Computed values

- CN₂Nb₂V (space group I4/mmm): PBE a 3.068 angstrom, lattice constant c 13.36 angstrom, ρ_calc 7.312 g/cm³, nearest-neighbor distance averaged over all atoms 2.107 angstrom, shortest interatomic distance d_min 2.039 angstrom
- MoS₄W, nanosheet: revPBE ionization energy 5.66 eV
- HfO₈TiZr₂ (space group P1̄): vdW-DF-cx (remark: doubtful: it includes the strain energy of another functional's geometry) ΔH_mix relative to HfZrO₄ (P21/c) and TiZrO₄ (P21/c) 8.034 meV/atom
- SnPtS2Se2 (space group P2/m): rev-vdW-DF2 harmonic average of the effective mass of holes over crystal directions 0.370 m_0